Relaxed structures from a DFT study of the reaction Ti(NMe2)3* → Ti(NMe2)2* + NMe2* (further dissociation; following Ti(NMe2)4 → Ti(NMe2)3* + NMe2*; the grafted Ti is bonded to four Mo of the surface) on bare Mo(110)

They can include metastable forms and reference structures, such as a clean host or a free molecule. Learned potentials proposed many of the starting structures, and made any amorphous part.

A slab (C8H24Mo64N4Ti), relaxed in r2SCAN+rVV10 with the first 32 atoms held:
101
Lattice="10.8912 0 0 -3.6304 10.2683 0 0 0 25" pbc="T T F"
Mo 0.908 1.284 6
Mo 3.63 1.284 6
Mo 6.353 1.284 6
Mo 9.076 1.284 6
Mo 0 3.851 6
Mo 2.723 3.851 6
Mo 5.446 3.851 6
Mo 8.168 3.851 6
Mo -0.908 6.418 6
Mo 1.815 6.418 6
Mo 4.538 6.418 6
Mo 7.261 6.418 6
Mo -1.815 8.985 6
Mo 0.908 8.985 6
Mo 3.63 8.985 6
Mo 6.353 8.985 6
Mo 0 0 8.223
Mo 2.723 0 8.223
Mo 5.446 0 8.223
Mo 8.168 0 8.223
Mo -0.908 2.567 8.223
Mo 1.815 2.567 8.223
Mo 4.538 2.567 8.223
Mo 7.261 2.567 8.223
Mo -1.815 5.134 8.223
Mo 0.908 5.134 8.223
Mo 3.63 5.134 8.223
Mo 6.353 5.134 8.223
Mo -2.723 7.701 8.223
Mo 0 7.701 8.223
Mo 2.723 7.701 8.223
Mo 5.446 7.701 8.223
Mo 3.633 1.273 10.449
Mo 9.075 1.284 10.449
Mo 8.165 3.837 10.424
Mo -0.003 3.856 10.446
Mo -0.922 6.434 10.447
Mo 4.528 6.429 10.44
Mo 0.918 8.985 10.441
Mo 0.897 1.285 10.451
Mo 6.338 1.279 10.46
Mo 2.733 3.845 10.464
Mo 5.43 3.861 10.469
Mo 1.814 6.422 10.462
Mo 7.259 6.411 10.453
Mo -1.794 8.971 10.464
Mo 3.634 8.981 10.452
Mo 6.37 8.978 10.47
Mo 2.742 0.001 12.547
Mo 6.37 5.142 12.546
Mo 5.452 0.038 12.568
Mo 8.162 0.008 12.594
Mo 10.865 0.016 12.584
Mo 1.78 2.557 12.552
Mo 7.293 2.581 12.57
Mo 9.971 2.567 12.592
Mo 0.849 5.132 12.58
Mo 9.066 5.141 12.611
Mo 2.765 7.667 12.573
Mo 5.403 7.71 12.582
Mo 4.554 2.582 12.669
Mo 3.594 5.08 12.683
Mo 0.06 7.72 12.722
Mo 8.141 7.708 12.727
N 3.979 3.751 14.438
H 1.923 3.141 14.687
H 5.999 4.263 14.853
Ti -1.348 6.524 14.905
N 7.917 7.819 14.946
N 0.372 7.651 14.971
H -2.105 9.746 15.122
H 1.246 5.728 15.2
H 5.813 7.639 15.23
H -0.151 9.693 15.214
C 2.86 3.288 15.261
H 6.727 6.108 15.259
H 2.403 7.067 15.277
C 5.066 4.032 15.383
H 7.036 9.691 15.372
H 9.149 3.231 15.502
C 6.757 7.154 15.549
H 1.537 9.319 15.539
C 1.379 6.756 15.556
C 0.509 8.943 15.648
C -2.909 9.151 15.553
H 3.104 2.348 15.772
H 5.282 3.152 16.006
H 2.593 4.036 16.024
H 4.807 4.873 16.042
N -1.509 5.163 16.233
C 9.229 3.752 16.459
H 6.795 7.214 16.647
H -2.769 9.093 16.644
H 1.313 6.756 16.655
H 0.291 8.855 16.724
H -0.806 3.336 17.015
H 8.322 3.533 17.046
H -1.319 7.006 17.255
C -1.429 5.925 17.464
H -0.564 5.639 18.081
H 8.555 5.821 18.078

A slab (C8H24Mo64N4Ti), relaxed in r2SCAN+rVV10 with the first 32 atoms held:
101
Lattice="10.8912 0 0 -3.6304 10.2683 0 0 0 25" pbc="T T F"
Mo 0.908 1.284 6
Mo 3.63 1.284 6
Mo 6.353 1.284 6
Mo 9.076 1.284 6
Mo 0 3.851 6
Mo 2.723 3.851 6
Mo 5.446 3.851 6
Mo 8.168 3.851 6
Mo -0.908 6.418 6
Mo 1.815 6.418 6
Mo 4.538 6.418 6
Mo 7.261 6.418 6
Mo -1.815 8.985 6
Mo 0.908 8.985 6
Mo 3.63 8.985 6
Mo 6.353 8.985 6
Mo 0 0 8.223
Mo 2.723 0 8.223
Mo 5.446 0 8.223
Mo 8.168 0 8.223
Mo -0.908 2.567 8.223
Mo 1.815 2.567 8.223
Mo 4.538 2.567 8.223
Mo 7.261 2.567 8.223
Mo -1.815 5.134 8.223
Mo 0.908 5.134 8.223
Mo 3.63 5.134 8.223
Mo 6.353 5.134 8.223
Mo -2.723 7.701 8.223
Mo 0 7.701 8.223
Mo 2.723 7.701 8.223
Mo 5.446 7.701 8.223
Mo 3.631 1.276 10.45
Mo 8.163 3.835 10.424
Mo -0.003 3.854 10.443
Mo -0.922 6.429 10.44
Mo 4.527 6.432 10.439
Mo 0.919 8.985 10.444
Mo 0.898 1.282 10.453
Mo 6.338 1.28 10.459
Mo 9.076 1.282 10.452
Mo 2.731 3.847 10.463
Mo 5.43 3.861 10.47
Mo 1.813 6.423 10.464
Mo 7.26 6.411 10.453
Mo -1.794 8.967 10.466
Mo 3.634 8.982 10.451
Mo 6.374 8.978 10.47
Mo 6.368 5.144 12.548
Mo 2.734 0.007 12.552
Mo 5.457 0.046 12.553
Mo 8.165 0.006 12.593
Mo 10.872 0.006 12.588
Mo 1.779 2.561 12.552
Mo 7.29 2.584 12.572
Mo 9.972 2.569 12.59
Mo 0.842 5.141 12.59
Mo 9.072 5.137 12.602
Mo 2.774 7.663 12.589
Mo 5.41 7.707 12.571
Mo 4.552 2.584 12.668
Mo 3.589 5.083 12.681
Mo 0.057 7.725 12.708
Mo 8.136 7.683 12.748
N 3.945 3.753 14.434
H 1.879 3.15 14.66
H 5.95 4.278 14.862
Ti -1.24 6.512 14.892
N 0.345 7.823 14.937
N 7.962 7.732 14.981
H -0.626 9.707 15.064
H -2.584 9.826 15.062
C 2.806 3.32 15.245
H 1.662 6.19 15.238
H 2.458 7.784 15.201
H 5.991 6.991 15.319
H -0.64 3.218 15.425
C 5.021 4.033 15.389
H 7.27 5.774 15.405
H 1.115 9.744 15.378
C 1.552 7.235 15.53
C 0.197 9.154 15.525
C 7.028 6.813 15.649
C -3.136 9.046 15.595
H 6.69 9.312 15.555
H 3.037 2.399 15.797
H 5.239 3.149 16.005
H 2.517 4.096 15.97
H 4.754 4.867 16.055
N -0.963 5.127 16.178
C -0.766 3.719 16.388
H 1.521 7.3 16.628
H 0.003 9.096 16.609
H 7.066 6.939 16.741
H -2.824 9.057 16.652
H 9.269 3.259 16.904
H 0.129 3.525 17.002
H -1.272 6.941 17.221
C -1.121 5.862 17.417
H 8.897 5.53 18
H -0.231 5.79 18.06

A slab (C8H24Mo64N4Ti), relaxed in r2SCAN+rVV10 with the first 32 atoms held:
101
Lattice="10.8912 0 0 -3.6304 10.2683 0 0 0 25" pbc="T T F"
Mo 0.908 1.284 6
Mo 3.63 1.284 6
Mo 6.353 1.284 6
Mo 9.076 1.284 6
Mo 0 3.851 6
Mo 2.723 3.851 6
Mo 5.446 3.851 6
Mo 8.168 3.851 6
Mo -0.908 6.418 6
Mo 1.815 6.418 6
Mo 4.538 6.418 6
Mo 7.261 6.418 6
Mo -1.815 8.985 6
Mo 0.908 8.985 6
Mo 3.63 8.985 6
Mo 6.353 8.985 6
Mo 0 0 8.223
Mo 2.723 0 8.223
Mo 5.446 0 8.223
Mo 8.168 0 8.223
Mo -0.908 2.567 8.223
Mo 1.815 2.567 8.223
Mo 4.538 2.567 8.223
Mo 7.261 2.567 8.223
Mo -1.815 5.134 8.223
Mo 0.908 5.134 8.223
Mo 3.63 5.134 8.223
Mo 6.353 5.134 8.223
Mo -2.723 7.701 8.223
Mo 0 7.701 8.223
Mo 2.723 7.701 8.223
Mo 5.446 7.701 8.223
Mo 3.633 1.273 10.449
Mo 9.076 1.284 10.448
Mo 8.165 3.838 10.424
Mo -0.003 3.856 10.446
Mo -0.921 6.434 10.447
Mo 4.528 6.429 10.44
Mo 0.918 8.986 10.441
Mo 0.897 1.285 10.451
Mo 6.338 1.279 10.459
Mo 2.734 3.845 10.464
Mo 5.43 3.86 10.47
Mo 1.814 6.422 10.461
Mo 7.258 6.41 10.454
Mo -1.795 8.97 10.463
Mo 3.633 8.981 10.452
Mo 6.369 8.979 10.469
Mo 2.744 -0.001 12.547
Mo 6.37 5.142 12.546
Mo 5.451 0.038 12.569
Mo 8.162 0.008 12.594
Mo 10.864 0.018 12.583
Mo 1.78 2.555 12.552
Mo 7.293 2.58 12.569
Mo 9.97 2.566 12.593
Mo 0.851 5.13 12.579
Mo 9.065 5.14 12.611
Mo 2.765 7.667 12.572
Mo 5.403 7.71 12.583
Mo 4.555 2.582 12.669
Mo 3.594 5.08 12.683
Mo 0.059 7.718 12.723
Mo 8.142 7.711 12.723
N 3.984 3.752 14.439
H 1.931 3.136 14.693
H 6.003 4.275 14.849
Ti -1.36 6.518 14.903
N 7.918 7.828 14.942
N 0.374 7.625 14.971
H -2.055 9.731 15.131
H 1.204 5.679 15.18
H 5.81 7.691 15.216
H -0.099 9.676 15.233
C 2.868 3.289 15.266
H 6.693 6.142 15.252
H 2.39 6.99 15.277
H 7.08 9.726 15.346
C 5.073 4.037 15.381
H 9.168 3.221 15.5
C 1.36 6.7 15.549
C 6.742 7.187 15.54
C -2.883 9.16 15.546
H 1.577 9.257 15.563
C 0.54 8.905 15.663
H 3.117 2.351 15.778
H 5.296 3.156 16
H 2.601 4.037 16.028
H 4.81 4.873 16.044
N -1.534 5.158 16.231
C 9.223 3.745 16.457
H 1.287 6.686 16.647
H 6.775 7.25 16.638
H -2.768 9.101 16.641
H 0.314 8.811 16.737
H -0.815 3.344 17.028
H 8.31 3.512 17.029
H -1.375 7.003 17.255
C -1.477 5.921 17.462
H -0.617 5.643 18.091
H 8.501 5.808 18.065

A slab (C8H24Mo64N4Ti), relaxed in r2SCAN+rVV10 with the first 32 atoms held:
101
Lattice="10.8912 0 0 -3.6304 10.2683 0 0 0 25" pbc="T T F"
Mo 0.908 1.284 6
Mo 3.63 1.284 6
Mo 6.353 1.284 6
Mo 9.076 1.284 6
Mo 0 3.851 6
Mo 2.723 3.851 6
Mo 5.446 3.851 6
Mo 8.168 3.851 6
Mo -0.908 6.418 6
Mo 1.815 6.418 6
Mo 4.538 6.418 6
Mo 7.261 6.418 6
Mo -1.815 8.985 6
Mo 0.908 8.985 6
Mo 3.63 8.985 6
Mo 6.353 8.985 6
Mo 0 0 8.223
Mo 2.723 0 8.223
Mo 5.446 0 8.223
Mo 8.168 0 8.223
Mo -0.908 2.567 8.223
Mo 1.815 2.567 8.223
Mo 4.538 2.567 8.223
Mo 7.261 2.567 8.223
Mo -1.815 5.134 8.223
Mo 0.908 5.134 8.223
Mo 3.63 5.134 8.223
Mo 6.353 5.134 8.223
Mo -2.723 7.701 8.223
Mo 0 7.701 8.223
Mo 2.723 7.701 8.223
Mo 5.446 7.701 8.223
Mo 0.904 1.284 10.444
Mo 9.07 1.281 10.446
Mo -0.015 3.831 10.422
Mo 8.157 3.839 10.411
Mo -0.905 6.431 10.431
Mo 4.517 6.428 10.428
Mo 3.632 1.271 10.451
Mo 6.335 1.28 10.455
Mo 2.732 3.842 10.468
Mo 5.427 3.864 10.467
Mo 1.831 6.434 10.457
Mo 7.246 6.432 10.476
Mo -1.793 8.964 10.467
Mo 0.915 8.981 10.452
Mo 3.648 8.976 10.466
Mo 6.37 8.975 10.468
Mo 0.005 0.019 12.541
Mo 6.342 5.137 12.54
Mo 5.439 0.041 12.568
Mo 8.142 0.033 12.57
Mo -0.911 2.604 12.591
Mo 1.797 2.564 12.563
Mo 7.29 2.578 12.56
Mo 0.901 5.143 12.576
Mo 9.058 5.119 12.565
Mo 2.801 7.641 12.592
Mo -0.883 10.262 12.571
Mo 4.545 2.568 12.677
Mo 3.612 5.072 12.72
Mo 8.177 7.644 12.733
Mo -0.016 7.73 12.72
Mo 5.482 7.766 12.68
N 3.941 3.679 14.456
N 6.793 7.928 14.459
H 1.848 3.132 14.631
H 7.116 10.079 14.654
Ti -0.508 5.772 14.77
H 5.968 4.059 14.945
H 6.789 5.892 15.001
H 2.291 7.242 14.975
N 0.219 7.683 14.955
C 2.779 3.235 15.229
C 6.714 9.194 15.195
H -0.678 2.587 15.333
C 5.018 3.839 15.441
H 1.876 8.941 15.368
H -0.57 9.6 15.426
C 6.667 6.869 15.465
C 1.564 7.893 15.487
H -1.739 8.276 15.46
H 5.686 9.442 15.488
H 2.982 2.284 15.738
C -0.707 8.539 15.7
H 5.165 2.91 16.008
H 2.487 3.989 15.975
H 5.691 6.916 15.966
H 7.328 9.153 16.107
N -0.607 4.492 16.2
H 4.785 4.645 16.15
H 7.452 6.956 16.235
C -0.683 3.059 16.321
H 1.615 7.642 16.559
H 9.288 2.744 16.837
H -0.547 8.45 16.786
H 0.171 2.655 16.89
H -0.556 6.238 17.38
C -0.605 5.145 17.492
H 0.259 4.848 18.106
H -1.516 4.921 18.067

A slab (C8H24Mo64N4Ti), relaxed in r2SCAN+rVV10 with the first 32 atoms held:
101
Lattice="10.8912 0 0 -3.6304 10.2683 0 0 0 25" pbc="T T F"
Mo 0.908 1.284 6
Mo 3.63 1.284 6
Mo 6.353 1.284 6
Mo 9.076 1.284 6
Mo 0 3.851 6
Mo 2.723 3.851 6
Mo 5.446 3.851 6
Mo 8.168 3.851 6
Mo -0.908 6.418 6
Mo 1.815 6.418 6
Mo 4.538 6.418 6
Mo 7.261 6.418 6
Mo -1.815 8.985 6
Mo 0.908 8.985 6
Mo 3.63 8.985 6
Mo 6.353 8.985 6
Mo 0 0 8.223
Mo 2.723 0 8.223
Mo 5.446 0 8.223
Mo 8.168 0 8.223
Mo -0.908 2.567 8.223
Mo 1.815 2.567 8.223
Mo 4.538 2.567 8.223
Mo 7.261 2.567 8.223
Mo -1.815 5.134 8.223
Mo 0.908 5.134 8.223
Mo 3.63 5.134 8.223
Mo 6.353 5.134 8.223
Mo -2.723 7.701 8.223
Mo 0 7.701 8.223
Mo 2.723 7.701 8.223
Mo 5.446 7.701 8.223
Mo 3.631 1.274 10.449
Mo 9.074 1.284 10.449
Mo 8.164 3.835 10.423
Mo -0.006 3.856 10.445
Mo -0.923 6.433 10.45
Mo 4.529 6.431 10.436
Mo 0.917 8.988 10.441
Mo 0.897 1.285 10.45
Mo 6.337 1.28 10.46
Mo 2.732 3.847 10.46
Mo 5.428 3.86 10.468
Mo 1.812 6.423 10.458
Mo 7.261 6.41 10.456
Mo -1.795 8.968 10.466
Mo 3.637 8.981 10.452
Mo 6.373 8.975 10.474
Mo 6.367 5.142 12.535
Mo 2.735 0 12.55
Mo 5.449 0.042 12.567
Mo 8.165 0.01 12.592
Mo 10.871 0.014 12.579
Mo 1.775 2.554 12.55
Mo 7.296 2.581 12.571
Mo 9.968 2.57 12.594
Mo -1.817 5.147 12.623
Mo 0.847 5.135 12.576
Mo 2.769 7.668 12.564
Mo 5.41 7.712 12.589
Mo 4.549 2.584 12.665
Mo 3.586 5.084 12.675
Mo 0.06 7.727 12.723
Mo 8.161 7.701 12.755
N 3.953 3.759 14.429
H 1.9 3.147 14.688
H 5.95 4.314 14.809
Ti -1.275 6.497 14.964
N 0.403 7.675 14.952
N 7.969 7.786 14.977
H 6.351 6.423 15.063
H 1.033 5.662 15.212
H 2.353 6.822 15.154
H 0.15 9.774 15.174
C 2.837 3.302 15.258
H 5.91 8.118 15.313
H -1.728 9.518 15.257
C 5.04 4.055 15.363
H 7.429 9.781 15.437
C 1.319 6.682 15.52
C 6.679 7.353 15.522
H 1.758 9.176 15.546
C 0.687 8.943 15.633
C -2.641 9.071 15.636
H 7.573 4.995 15.699
H 3.083 2.368 15.779
H 5.296 3.177 15.975
H 8.321 3.443 16.027
H 2.574 4.057 16.014
H 4.775 4.885 16.034
N -1.329 5.133 16.342
C 8.264 4.488 16.371
H 1.324 6.735 16.618
H 6.725 7.217 16.614
H -0.238 3.364 16.685
H 0.428 8.889 16.701
H -2.563 8.951 16.728
C -0.398 4.36 17.13
H 0.568 4.852 17.221
H 7.83 4.505 17.382
H -0.788 4.203 18.146
